DFT results

According to HSE06 hybrid DFT, AgScSe2 in P3m1 has a calculated smallest direct band-gap energy Eg,dir of 2.45 eV.
According to HSE06 hybrid DFT, Cs2Nd2(SeO3)(TeO3)I4 in Pm (remark: 4f levels left out) has a calculated smallest direct band-gap energy Eg,dir of 4.32 eV and a calculated band gap with SOC of 3.94 eV.
According to HSE06 hybrid DFT, CaFe3Ti4O12 in R3 has a calculated smallest direct band-gap energy Eg,dir of 2.22 eV, a density ρ of 4.75 g/cm^3 and a formation energy ΔEcp relative to the most competing phases of 31 meV per atom.
At the HSE06 hybrid DFT level, In2C3Te3 in P-3m1 shows a calculated smallest direct band-gap energy Eg,dir of 0.10 eV.